Computed values

[r2SCAN meta-GGA] Hf₂ZrTaSi₂ [Fmm2], (110) surface plane, d_slab = 8.9 Å: work function = 3.62 eV